Calculated properties

Calculations on hole carriers in thallium hexachlorostannate (space group Fm$\bar{3}$m, no. 225) with r2SCAN + SOC yield a Seebeck coefficient at 900 K (doping 1e+18 per cm³) of 840 μV/K, a Seebeck coefficient at 900 K (doping 1e+19 per cm³) of 641 μV/K, a Seebeck coefficient at 900 K (doping 1e+20 per cm³) of 443 μV/K and a Seebeck coefficient at 900 K (doping 1e+21 per cm³) of 245 μV/K.
Calculations on electrons in the conduction band of Ba$_{6}$Nb$_{4}$O$_{18}$Sn (space group R$\bar{3}$m, no. 166) with r2SCAN + SOC yield a Seebeck coefficient at 900 K (doping 1e+18 per cm³) of -843 μV/K, a Seebeck coefficient at 900 K (doping 1e+19 per cm³) of -645 μV/K, a Seebeck coefficient at 900 K (doping 1e+20 per cm³) of -446 μV/K and a Seebeck coefficient at 900 K (doping 1e+21 per cm³) of -247 μV/K.
Calculations on hole carriers in ordered Hg$_{0.5}$Cd$_{0.5}$Te (space group P3m1, no. 156) with HSE06 + SOC yield a Seebeck coefficient at 900 K (doping 1e+18 per cm³) of -111 μV/K, a Seebeck coefficient at 900 K (doping 1e+19 per cm³) of 310 μV/K, a Seebeck coefficient at 900 K (doping 1e+20 per cm³) of 212 μV/K and a Seebeck coefficient at 900 K (doping 1e+21 per cm³) of 72 μV/K.
With HSE06 + SOC, we obtain for holes in PbV2O6 (space group C2/m) a Seebeck coefficient at 900 K (doping 1e+18 per cm³) of 800 μV/K, a Seebeck coefficient at 900 K (doping 1e+19 per cm³) of 602 μV/K, a Seebeck coefficient at 900 K (doping 1e+20 per cm³) of 403 μV/K and a Seebeck coefficient at 900 K (doping 1e+21 per cm³) of 204 μV/K.
Calculations on electrons in the conduction band of C$_{3}$H$_{4}$KN$_{7}$O (space group P2$_{1}$, no. 4) with HSE06 + SOC (remark: The electrons are so heavy that they may hop rather than move in bands, which the calculation assumes) yield a Seebeck coefficient at 900 K (doping 1e+18 per cm³) of -789 μV/K, a Seebeck coefficient at 900 K (doping 1e+19 per cm³) of -590 μV/K, a Seebeck coefficient at 900 K (doping 1e+20 per cm³) of -392 μV/K and a Seebeck coefficient at 900 K (doping 1e+21 per cm³) of -193 μV/K.
Calculations on electrons in La2MgO4 (space group I4/mmm) with HSE06 + SOC yield a Seebeck coefficient at 900 K (doping 1e+18 per cm³) of -548 μV/K, a Seebeck coefficient at 900 K (doping 1e+19 per cm³) of -351 μV/K and a Seebeck coefficient at 900 K (doping 1e+20 per cm³) of -167 μV/K.
With r2SCAN + SOC, we obtain for electrons in the conduction band of ordered BeTe$_{0.5}$Se$_{0.5}$ (space group I$\bar{4}$2d, no. 122) a Seebeck coefficient at 900 K (doping 1e+18 per cm³) of -621 μV/K, a Seebeck coefficient at 900 K (doping 1e+19 per cm³) of -424 μV/K, a Seebeck coefficient at 900 K (doping 1e+20 per cm³) of -232 μV/K and a Seebeck coefficient at 900 K (doping 1e+21 per cm³) of -81 μV/K.
With r2SCAN + SOC, we obtain for electrons in the conduction band of CaF$_{6}$Sn$_{2}$ (space group P$\bar{1}$, no. 2) a Seebeck coefficient at 900 K (doping 1e+18 per cm³) of -711 μV/K, a Seebeck coefficient at 900 K (doping 1e+19 per cm³) of -513 μV/K, a Seebeck coefficient at 900 K (doping 1e+20 per cm³) of -318 μV/K and a Seebeck coefficient at 900 K (doping 1e+21 per cm³) of -141 μV/K.
Calculations on hole carriers in hexagonal erbium(III) hydride with hybrid DFT (HSE06) yield a Seebeck coefficient at 900 K (doping 1e+18 per cm³) of 31 μV/K, a Seebeck coefficient at 900 K (doping 1e+19 per cm³) of 112 μV/K and a Seebeck coefficient at 900 K (doping 1e+20 per cm³) of 122 μV/K.
Calculations on electrons in the conduction band of Hf$_{3}$O$_{8}$Sn (space group P2, no. 3) with r2SCAN + SOC yield a Seebeck coefficient at 900 K (doping 1e+18 per cm³) of -671 μV/K, a Seebeck coefficient at 900 K (doping 1e+19 per cm³) of -473 μV/K, a Seebeck coefficient at 900 K (doping 1e+20 per cm³) of -280 μV/K and a Seebeck coefficient at 900 K (doping 1e+21 per cm³) of -120 μV/K.
With r2SCAN + SOC, we obtain for electrons in the conduction band of trigonal trimagnesium dibismuthide (remark: The undoped crystal's own electrons and holes change the coefficient by 10 μV/K or more up to 10²⁰ per cm³ at 300 K, up to 10²⁰ at 600 K and up to 10²⁰ at 900 K, and the second set's often at heavier doping and lower temperature too. Those values hang on the overlap, and on giving electrons and holes the same relaxation time. r2SCAN can close a real gap. HSE06 gives these bands no gap) a Seebeck coefficient at 900 K (doping 1e+18 per cm³) of -91 μV/K, a Seebeck coefficient at 900 K (doping 1e+19 per cm³) of -93 μV/K, a Seebeck coefficient at 900 K (doping 1e+20 per cm³) of -109 μV/K and a Seebeck coefficient at 900 K (doping 1e+21 per cm³) of -83 μV/K.
With r2SCAN + SOC, we obtain for electrons in the conduction band of ordered Hg$_{0.5}$Zn$_{0.5}$Te (space group Pmn2$_{1}$, no. 31) (remark: The undoped crystal's own electrons and holes change the coefficient by 10 μV/K or more up to 10¹⁸ per cm³ at 900 K, and the second set's often at heavier doping and lower temperature too. Those values hang on the gap, and on giving electrons and holes the same relaxation time. r2SCAN usually makes a gap too narrow. HSE06 gives these bands a gap of 0.72 eV) a Seebeck coefficient at 900 K (doping 1e+18 per cm³) of -192 μV/K and a Seebeck coefficient at 900 K (doping 1e+19 per cm³) of -131 μV/K.
Calculations on electrons in the conduction band of AgCuGa$_{2}$O$_{4}$ (space group P$\bar{6}$m2, no. 187) with r2SCAN + SOC (remark: The undoped crystal's own electrons and holes change the coefficient by 10 μV/K or more up to 10¹⁸ per cm³ at 600 K and up to 10¹⁹ at 900 K, and the second set's often at heavier doping and lower temperature too. Those values hang on the gap, and on giving electrons and holes the same relaxation time. r2SCAN usually makes a gap too narrow. HSE06 gives these bands a gap of 1.64 eV) yield a Seebeck coefficient at 900 K (doping 1e+18 per cm³) of -210 μV/K, a Seebeck coefficient at 900 K (doping 1e+19 per cm³) of -266 μV/K and a Seebeck coefficient at 900 K (doping 1e+20 per cm³) of -161 μV/K.
Calculations on electrons in MgCdSn2As4 (space group I-4) with HSE06 + SOC yield a Seebeck coefficient at 900 K (doping 1e+18 per cm³) of -303 μV/K and a Seebeck coefficient at 900 K (doping 1e+19 per cm³) of -139 μV/K.
With r2SCAN + SOC, we obtain for electrons in CaAlSiN3 (space group P21) a Seebeck coefficient at 900 K (doping 1e+18 per cm³) of -666 μV/K, a Seebeck coefficient at 900 K (doping 1e+19 per cm³) of -468 μV/K, a Seebeck coefficient at 900 K (doping 1e+20 per cm³) of -274 μV/K and a Seebeck coefficient at 900 K (doping 1e+21 per cm³) of -114 μV/K.
Calculations on electrons in Ba2ZnHfS5 (space group Cmc21) with r2SCAN + SOC yield a Seebeck coefficient at 900 K (doping 1e+18 per cm³) of -606 μV/K, a Seebeck coefficient at 900 K (doping 1e+19 per cm³) of -409 μV/K, a Seebeck coefficient at 900 K (doping 1e+20 per cm³) of -215 μV/K and a Seebeck coefficient at 900 K (doping 1e+21 per cm³) of -53 μV/K.
Calculations on electrons in the conduction band of ordered AlSb$_{0.5}$As$_{0.5}$ (space group I$\bar{4}$2d, no. 122) with r2SCAN + SOC yield a Seebeck coefficient at 900 K (doping 1e+18 per cm³) of -630 μV/K, a Seebeck coefficient at 900 K (doping 1e+19 per cm³) of -432 μV/K, a Seebeck coefficient at 900 K (doping 1e+20 per cm³) of -242 μV/K and a Seebeck coefficient at 900 K (doping 1e+21 per cm³) of -101 μV/K.
Calculations on hole carriers in Cs$_{2}$LiO$_{4}$V (space group Cmc2$_{1}$, no. 36) with HSE06 + SOC (remark: The holes are so heavy that they may hop rather than move in bands, which the calculation assumes) yield a Seebeck coefficient at 900 K (doping 1e+18 per cm³) of 855 μV/K, a Seebeck coefficient at 900 K (doping 1e+19 per cm³) of 656 μV/K, a Seebeck coefficient at 900 K (doping 1e+20 per cm³) of 458 μV/K and a Seebeck coefficient at 900 K (doping 1e+21 per cm³) of 260 μV/K.
With HSE06 + SOC, we obtain for hole carriers in tantalum(V) oxide (space group Pbam, no. 55) (remark: The holes are so heavy that they may hop rather than move in bands, which the calculation assumes) a Seebeck coefficient at 900 K (doping 1e+18 per cm³) of 827 μV/K, a Seebeck coefficient at 900 K (doping 1e+19 per cm³) of 628 μV/K, a Seebeck coefficient at 900 K (doping 1e+20 per cm³) of 430 μV/K and a Seebeck coefficient at 900 K (doping 1e+21 per cm³) of 232 μV/K.
With r2SCAN + SOC, we obtain for holes in CsLiSO4 (space group Pnma) a Seebeck coefficient at 900 K (doping 1e+18 per cm³) of 850 μV/K, a Seebeck coefficient at 900 K (doping 1e+19 per cm³) of 651 μV/K, a Seebeck coefficient at 900 K (doping 1e+20 per cm³) of 453 μV/K and a Seebeck coefficient at 900 K (doping 1e+21 per cm³) of 256 μV/K.
Calculations on electrons in the conduction band of ordered Sn$_{0.25}$Ge$_{0.75}$O$_{2}$ (space group Immm, no. 71) with r2SCAN + SOC yield a Seebeck coefficient at 900 K (doping 1e+18 per cm³) of -458 μV/K, a Seebeck coefficient at 900 K (doping 1e+19 per cm³) of -265 μV/K and a Seebeck coefficient at 900 K (doping 1e+20 per cm³) of -102 μV/K.
Calculations on hole carriers in cesium tetrafluoroaurate(III) (space group Immm, no. 71) with HSE06 + SOC yield a Seebeck coefficient at 900 K (doping 1e+18 per cm³) of 763 μV/K, a Seebeck coefficient at 900 K (doping 1e+19 per cm³) of 564 μV/K, a Seebeck coefficient at 900 K (doping 1e+20 per cm³) of 366 μV/K and a Seebeck coefficient at 900 K (doping 1e+21 per cm³) of 166 μV/K.
Calculations on hole carriers in langasite-type Ga$_{5}$HfLa$_{3}$O$_{14}$ with r2SCAN + SOC yield a Seebeck coefficient at 900 K (doping 1e+18 per cm³) of 831 μV/K, a Seebeck coefficient at 900 K (doping 1e+19 per cm³) of 633 μV/K, a Seebeck coefficient at 900 K (doping 1e+20 per cm³) of 434 μV/K and a Seebeck coefficient at 900 K (doping 1e+21 per cm³) of 235 μV/K.
Calculations on electrons in the conduction band of Ga$_{2}$S$_{2}$Se$_{2}$Zn (space group C2, no. 5) with HSE06 + SOC yield a Seebeck coefficient at 900 K (doping 1e+18 per cm³) of -445 μV/K, a Seebeck coefficient at 900 K (doping 1e+19 per cm³) of -254 μV/K and a Seebeck coefficient at 900 K (doping 1e+20 per cm³) of -112 μV/K.
Calculations on hole carriers in NaZn(CO$_{3}$)(OH) (space group Pc, no. 7) with HSE06 + SOC yield a Seebeck coefficient at 900 K (doping 1e+18 per cm³) of 825 μV/K, a Seebeck coefficient at 900 K (doping 1e+19 per cm³) of 627 μV/K, a Seebeck coefficient at 900 K (doping 1e+20 per cm³) of 428 μV/K and a Seebeck coefficient at 900 K (doping 1e+21 per cm³) of 230 μV/K.
Calculations on holes in DyCuSn (space group P63mc) with r2SCAN + SOC (remark: The undoped crystal's own electrons and holes change the coefficient by 10 μV/K or more up to 10²⁰ per cm³ at 300 K, up to 10²⁰ at 600 K and up to 10²¹ at 900 K, and the second set's often at heavier doping and lower temperature too. Those values, of which some even have their sign reversed, hang on the overlap, and on giving electrons and holes the same relaxation time. r2SCAN can close a real gap. In the DFT code and without spin-orbit coupling, HSE06 gives these bands no gap) yield a Seebeck coefficient at 900 K (doping 1e+18 per cm³) of -31 μV/K, a Seebeck coefficient at 900 K (doping 1e+19 per cm³) of -31 μV/K, a Seebeck coefficient at 900 K (doping 1e+20 per cm³) of -29 μV/K and a Seebeck coefficient at 900 K (doping 1e+21 per cm³) of 10 μV/K.
Calculations on electrons in the conduction band of α-strontium metatantalate with HSE06 + SOC yield a Seebeck coefficient at 900 K (doping 1e+18 per cm³) of -700 μV/K, a Seebeck coefficient at 900 K (doping 1e+19 per cm³) of -502 μV/K, a Seebeck coefficient at 900 K (doping 1e+20 per cm³) of -308 μV/K and a Seebeck coefficient at 900 K (doping 1e+21 per cm³) of -138 μV/K.
Calculations on electrons in the conduction band of orthorhombic bismuth metasilicate (space group Cmc2$_{1}$, no. 36) with r2SCAN + SOC yield a Seebeck coefficient at 900 K (doping 1e+18 per cm³) of -615 μV/K, a Seebeck coefficient at 900 K (doping 1e+19 per cm³) of -417 μV/K, a Seebeck coefficient at 900 K (doping 1e+20 per cm³) of -222 μV/K and a Seebeck coefficient at 900 K (doping 1e+21 per cm³) of -54 μV/K.
Calculations on electrons in ScRuP (space group P-62m) with r2SCAN + SOC (remark: The undoped crystal's own electrons and holes change the coefficient by 10 μV/K or more up to 10²¹ per cm³ at 300 K, up to 10²¹ at 600 K and up to 10²¹ at 900 K, and the second set's often at heavier doping and lower temperature too. Those values, of which some even have their sign reversed, hang on the overlap, and on giving electrons and holes the same relaxation time. r2SCAN can close a real gap. HSE06 gives these bands no gap) yield a Seebeck coefficient at 900 K (doping 1e+18 per cm³) of -1 μV/K, a Seebeck coefficient at 900 K (doping 1e+19 per cm³) of -1 μV/K, a Seebeck coefficient at 900 K (doping 1e+20 per cm³) of -1 μV/K and a Seebeck coefficient at 900 K (doping 1e+21 per cm³) of 2 μV/K.
With r2SCAN + SOC, we obtain for electrons in the conduction band of GaO$_{6}$SbSn (space group P$\bar{3}$1c, no. 163) a Seebeck coefficient at 900 K (doping 1e+18 per cm³) of -443 μV/K, a Seebeck coefficient at 900 K (doping 1e+19 per cm³) of -250 μV/K and a Seebeck coefficient at 900 K (doping 1e+20 per cm³) of -93 μV/K.
With HSE06 + SOC, we obtain for electrons in the conduction band of BaNb$_{2}$O$_{11}$P$_{2}$ (space group R$\bar{3}$m, no. 166) a Seebeck coefficient at 900 K (doping 1e+18 per cm³) of -777 μV/K, a Seebeck coefficient at 900 K (doping 1e+19 per cm³) of -579 μV/K, a Seebeck coefficient at 900 K (doping 1e+20 per cm³) of -385 μV/K and a Seebeck coefficient at 900 K (doping 1e+21 per cm³) of -207 μV/K.
Calculations on electrons in the conduction band of AgInO$_{5}$Se (space group C2/c, no. 15) with HSE06 + SOC yield a Seebeck coefficient at 900 K (doping 1e+18 per cm³) of -501 μV/K, a Seebeck coefficient at 900 K (doping 1e+19 per cm³) of -306 μV/K and a Seebeck coefficient at 900 K (doping 1e+20 per cm³) of -130 μV/K.